{"formula": "Ta-Fe compound Ta₃Fe₂", "sg": "P4/mmm", "xc": "r²SCAN", "mean atoms-in-molecules (AIM) charge on Ta [e]": 0.54, "mean atoms-in-molecules (AIM) charge on Fe [e]": -0.82}
{"formula": "Nb4MoSe9S", "sg": "R3m", "xc": "r2SCAN+rVV10", "saturation magnetic polarisation J_s [T]": 0.12, "spin polarization P at the Fermi energy [%]": -68}